First-principles data

Compound; Symmetry; Functional; Result
Ba2IrO4; I4/mmm, tetragonal; r2SCAN meta-GGA; mean spins with what they induce (Ir) 0.83 μB
NaGdS2 (sodium gadolinium sulfide); R-3m, rhombohedral; r2SCAN meta-GGA; mean spins with what they induce (Gd) 7 μB